- reaction N2H4* → 2 NH2* on Ir(111) precovered with 1.9 hfac per nm², 1.61 nm² cell, hfac: hexafluoroacetylacetonate: harmonic transition-state theory on rev-vdW-DF2 (remark: this method missed its lab check on clean surfaces' barriers; the layer rearranges into a higher form than its reference, and a lower one may exist; the barrier may be too low, as DFT didn't follow the whole path) log10 of the site-normalized backward rate constant in s⁻¹ at unit coverages, 300 °C 2.7
- reaction Si3H8* → SiH3SiH2* + SiH3* on Si-terminated PtSi(011) (axes b < a < c) precovered with 5.1 F per nm², 1.58 nm² cell: harmonic transition-state theory on optB88-vdW//rev-vdW-DF2 (remark: the same calculation in rev-vdW-DF2 missed its lab check on clean surfaces' barriers; the barrier may be too high, as the path starts above the reactants' lowest state; the surface itself rearranges; the layer rearranges into a higher form than its reference, and a lower one may exist) log10 of the site-normalized backward rate constant in s⁻¹ at unit coverages, 300 °C -17.0, decadic logarithm of the reactive sticking coefficient at 300 °C in the absence of blocking by the layer -27.9
- reaction Ni(CH2CHCH2)(Cp)* → Ni(cyclo[CCHCHCHCH])(CH2CHCH2)* + H* on Al/Ni-terminated NiAl(110): harmonic transition-state theory on optB88-vdW//rev-vdW-DF2 (remark: the same calculation in rev-vdW-DF2 missed its lab check on barriers; an adsorbate's ring lies on the surface, and has nearly left its metal) log10 of the site-normalized backward rate constant in s⁻¹ at unit coverages, 300 °C -0.5
- reaction WOCl4* + Si* → WOCl3* + SiCl* on Si-terminated tetragonal WSi2(112) precovered with 12.1 O per nm², 1.24 nm² cell: harmonic transition-state theory on optB88-vdW//rev-vdW-DF2 (remark: the same calculation in rev-vdW-DF2 missed its lab check on clean surfaces' barriers; the surface itself rearranges; the layer rearranges into a higher form than its reference, and a lower one may exist; an adsorbed state may be short-lived; the barrier may be far too high, as the path may not begin at the reactant's lowest pose; may include a further rebuilding of the surface; a lower path may have been missed) log10 of the site-normalized backward rate constant in s⁻¹ at unit coverages, 300 °C -19.1
- the reaction Al(CH3)3* → Al(CH3)2* + CH3* on Al/Ir-terminated IrAl(110) precovered with 9.8 F per nm², 1.02 nm² cell: harmonic transition-state theory on rev-vdW-DF2 (remark: this method missed its lab check on clean surfaces' barriers; the surface itself rearranges; an adsorbed state may be short-lived; the layer rearranges into a higher form than its reference, and a lower one may exist; the layer has a lower arrangement that the search missed; the search may have missed a lower arrangement of the layer; may include a further rebuilding of the surface; an earlier saddle may be higher) log10 of the site-normalized backward rate constant in s⁻¹ at unit coverages, 300 °C 5.1
- reaction Si2H6* → SiH3SiH2* + H* on Si-terminated MnP-type RhSi(011) (axes b < a < c) precovered with 4.4 CH2CHCH2 per nm², 1.58 nm² cell: harmonic transition-state theory on rev-vdW-DF2 (remark: this method missed its lab check on clean surfaces' barriers; the layer rearranges into a higher form than its reference, and a lower one may exist; the barrier may be too high, as the path starts above the reactants' lowest state; the saddle is mainly another motion than the bond's breaking) log10 of the site-normalized backward rate constant in s⁻¹ at unit coverages, 300 °C -5.1
- reaction RhCl(PF3)2* + Al* → Rh(PF3)2* + AlCl* on the Rh(100) surface: harmonic transition-state theory on RPBE//rev-vdW-DF2 (remark: a ligand is bound by another atom than usual; the barrier may be far too high, as the path may not begin at the reactant's lowest pose) log10 of the site-normalized backward rate constant in s⁻¹ at unit coverages, 300 °C 5.0
- MoCl<sub>5</sub>(a) → MoCl<sub>4</sub>(a) + Cl(a) on Si-terminated t-MoSi<sub>2</sub>(112) predosed to a coverage of 19.4 Mo atoms/nm², 1.24 nm² cell: harmonic transition-state theory on rev-vdW-DF2 (remark: this method missed its lab check on clean surfaces' barriers; an adsorbed state may be short-lived; it may split as it lands; the surface itself rearranges; the layer rearranges into a lower form than its reference; the saddle has no imaginary mode on a rigid slab; further bonds break past the saddle) log10 of the site-normalized backward rate constant in s⁻¹ at unit coverages, 300 °C -4.3
- Cl–H bond cleavage in HCl* on Si-terminated NbSi<sub>2</sub>(10-12) precovered to 13.7 O per nm², 1.53 nm² cell: harmonic transition-state theory on r2SCAN+rVV10//rev-vdW-DF2 (remark: the same calculation in rev-vdW-DF2 missed its lab check on clean surfaces' barriers; the surface itself rearranges; the layer rearranges into a lower form than its reference; the layer has a lower arrangement that the search missed; counts from the reactant's rearranged layer; the top may be too high, as its layer is in a higher form than the reactant's; may include a further rebuilding of the surface; a lower path, on which other bonds change too, may exist; no saddle, as the path falls straight to the products) log10 of the site-normalized backward rate constant in s⁻¹ at unit coverages, 300 °C -10.0
- reaction MoCp(CO)2(NO)* + O* → MoCp(CO)(NO)* + CO2* on Mo(111): harmonic transition-state theory on optB88-vdW//rev-vdW-DF2 (remark: the same calculation in rev-vdW-DF2 missed its lab check on barriers; a much lower path may exist; the path's real top is probably higher; only an estimate, as no saddle converged) log10 of the site-normalized backward rate constant in s⁻¹ at unit coverages, 300 °C -9.1
- SiH<sub>2</sub>I<sub>2</sub>* → SiHI<sub>2</sub>* + H* step on Ni-terminated δ-Ni<sub>2</sub>Si (100) (indexed with b < a < c) bearing a precoverage of 22.9 Ni per square nanometre, 1.05 nm² cell: harmonic transition-state theory on optB88-vdW//rev-vdW-DF2 (remark: the same calculation in rev-vdW-DF2 missed its lab check on clean surfaces' barriers; an adsorbed state may be short-lived; the saddle is mainly another motion than the bond's breaking; further bonds break past the saddle) log10 of the site-normalized backward rate constant in s⁻¹ at unit coverages, 300 °C -1.7
- the reaction SiH3Cl* → SiH3* + Cl* on Si-terminated IrSi(011) (axes b < a < c) precovered with 5.1 F per nm², 1.57 nm² cell: harmonic transition-state theory on r2SCAN+rVV10//rev-vdW-DF2 (remark: the same calculation in rev-vdW-DF2 missed its lab check on clean surfaces' barriers) log10 of the site-normalized backward rate constant in s⁻¹ at unit coverages, 300 °C -9.9, decadic logarithm of the reactive sticking coefficient at 300 °C in the absence of blocking by the layer -12.8
- SiI<sub>3</sub>OCH<sub>3</sub>* scission to SiI<sub>2</sub>OCH<sub>3</sub>* + I* on Si-terminated ZrSi<sub>2</sub> (021) (axis convention c < a < b): harmonic transition-state theory on RPBE//rev-vdW-DF2 log10 of the site-normalized backward rate constant in s⁻¹ at unit coverages, 300 °C -2.1, log10 γ at 300 °C, γ = reaction probability per gas-surface collision -9.8
- reaction Hf(cyclo[C(CH2)CHCHCHCH])(CH3O)(MeCp)(CH3)* → Hf(CH3O)(MeCp)(CH3)* + cyclo[C(CH2)CHCHCHCH]* on Hf/N-terminated HfN(100): harmonic transition-state theory on r2SCAN+rVV10//rev-vdW-DF2 (remark: the same calculation in rev-vdW-DF2 missed its lab check on barriers; the saddle has no imaginary mode on a rigid slab) log10 of the site-normalized backward rate constant in s⁻¹ at unit coverages, 300 °C 6.2
- surface step Rh(CH<sub>2</sub>CHCH<sub>2</sub>)(CO)<sub>2</sub>(ads) → Rh(CH<sub>2</sub>CHCH<sub>2</sub>)(CO)(ads) + CO(ads) on Al/Rh-terminated RhAl(110) with a preadsorbed Al(CH<sub>3</sub>) coverage of 4.0 nm⁻², 1.01 nm² cell: harmonic transition-state theory on rev-vdW-DF2 (remark: this method missed its lab check on clean surfaces' barriers) log10 of the site-normalized backward rate constant in s⁻¹ at unit coverages, 300 °C 3.8, decadic logarithm of the reactive sticking coefficient at 300 °C in the absence of blocking by the layer 0.0
- the reaction C2H2* → CHC* + H* on Ru/Si-terminated CsCl-type RuSi(110) precovered with 14.4 Si per nm², 0.97 nm² cell: harmonic transition-state theory on optB88-vdW//rev-vdW-DF2 (remark: the same calculation in rev-vdW-DF2 missed its lab check on clean surfaces' barriers; an adsorbed state may be short-lived; the surface itself rearranges; the barrier may be too high, as the path starts above the reactants' lowest state; the barrier may be too low, as DFT didn't follow the whole path) log10 of the site-normalized backward rate constant in s⁻¹ at unit coverages, 300 °C 2.3
- the reaction Co(iPr-amd)2* → Co(iPr-amd)* + iPr-amd* on Co/Si-terminated CoSi(100), iPr-amd: N,N'-diisopropylacetamidinate: harmonic transition-state theory on r2SCAN+rVV10//rev-vdW-DF2 (remark: the same calculation in rev-vdW-DF2 missed its lab check on barriers; the energy of spin polarization is rev-vdW-DF2's; close to its periodic image, so may depend on the cell's size; may be bound too weakly, as this method favours another spin; no saddle was found on the path; the slab's lower magnetic state isn't used) log10 of the site-normalized backward rate constant in s⁻¹ at unit coverages, 300 °C 4.6, log10 γ at 300 °C, γ = reaction probability per gas-surface collision 0.0
- the reaction Si(CH3)3(OC(CH3)(CHC(CH3)(O)))* → Si(CH3)2(OC(CH3)(CHC(CH3)(O)))* + CH3* on Ni(111): harmonic transition-state theory on RPBE//rev-vdW-DF2 log10 of the site-normalized backward rate constant in s⁻¹ at unit coverages, 300 °C -0.4, log10 γ at 300 °C, γ = reaction probability per gas-surface collision -27.7
- the reaction Ti(N(CH3)2)3(Cp)* + H* → Ti(N(CH3)2)3* + CpH* on Si/Ti-terminated C54-TiSi2(131) (axes a < b < c): harmonic transition-state theory on RPBE//rev-vdW-DF2 (remark: only an estimate, as no saddle converged) log10 of the site-normalized backward rate constant in s⁻¹ at unit coverages, 300 °C -4.8
- the reaction CO* → C* + O* on Si/Ti-terminated Ti5Si3(0001): harmonic transition-state theory on rev-vdW-DF2 (remark: this method missed its lab check on barriers; the program warned about an electronic state; an adsorbed atom has sunk below the surface) log10 of the site-normalized backward rate constant in s⁻¹ at unit coverages, 300 °C -39.0
- bond scission in HCO* yielding CH* + O* on Si-terminated Mo<sub>3</sub>Si(110) after adsorption of an additional 17.7 Si atoms nm⁻², 1.35 nm² cell: harmonic transition-state theory on RPBE//rev-vdW-DF2 (remark: the surface itself rearranges; an adsorbed state may be short-lived; the search may have missed a lower arrangement of the layer) log10 of the site-normalized backward rate constant in s⁻¹ at unit coverages, 300 °C -7.9
- the reaction HI* + O* → OH* + I* on Co/Si-terminated CoSi2(110): harmonic transition-state theory on r2SCAN+rVV10//rev-vdW-DF2 (remark: the same calculation in rev-vdW-DF2 missed its lab check on barriers) log10 of the site-normalized backward rate constant in s⁻¹ at unit coverages, 300 °C 6.6
- Si<sub>3</sub>H<sub>8</sub>* → SiH<sub>3</sub>SiH<sub>2</sub>* + SiH<sub>3</sub>* on Br-precovered, Si-terminated TaSi<sub>2</sub>(10-12) (7.9 Br/nm²), 1.53 nm² cell: harmonic transition-state theory on optB88-vdW//rev-vdW-DF2 (remark: the same calculation in rev-vdW-DF2 missed its lab check on clean surfaces' barriers; the surface itself rearranges; an adsorbed state may be short-lived; the layer has a lower arrangement that the search missed; the layer rearranges into a higher form than its reference, and a lower one may exist; may include a further rebuilding of the surface; only an estimate, as no saddle converged) log10 of the site-normalized backward rate constant in s⁻¹ at unit coverages, 300 °C 2.4
- dissociation of adsorbed AlH(CH<sub>3</sub>)<sub>2</sub> into Al(CH<sub>3</sub>)<sub>2</sub>* and H* on Al-terminated Al<sub>3</sub>Ti(110) bearing 3.6 N(CH<sub>3</sub>)<sub>2</sub> per nm², 1.4 nm² cell: harmonic transition-state theory on r2SCAN+rVV10//rev-vdW-DF2 (remark: the same calculation in rev-vdW-DF2 missed its lab check on clean surfaces' barriers; the layer rearranges into a higher form than its reference, and a lower one may exist; an adsorbed state may be short-lived; only an estimate, as no saddle converged) log10 of the site-normalized backward rate constant in s⁻¹ at unit coverages, 300 °C 11.3